{"formula": "Cr5O9Cl6", "sg": "Pm", "xc": "r²SCAN+rVV10", "volume [Å³ per atom]": 20.2}
{"formula": "CaSi6", "sg": "Cmcm", "xc": "r2SCAN meta-GGA", "volume [Å³ per atom]": 18.6}
{"formula": "Ti5MnSb2", "sg": "I4/mcm", "xc": "r2SCAN meta-GGA", "volume [Å³ per atom]": 17.7}
{"formula": "CdMoO3(SeO3)", "sg": "P2_1", "xc": "r²SCAN+rVV10", "volume [Å³ per atom]": 13.5}
{"formula": "LiCuSbO4", "sg": "P2/c", "xc": "r2SCAN meta-GGA", "volume [Å³ per atom]": 11.3}
{"formula": "ScFeC2", "sg": "P4/nmm", "case": "no spin", "xc": "r2SCAN meta-GGA", "volume [Å³ per atom]": 10.0}
{"formula": "Ti6CdPb", "sg": "Amm2", "xc": "r2SCAN meta-GGA", "volume [Å³ per atom]": 18.6}
{"formula": "PtBe12", "sg": "I4/mmm", "xc": "DFT (PBE)", "volume [Å³ per atom]": 8.4}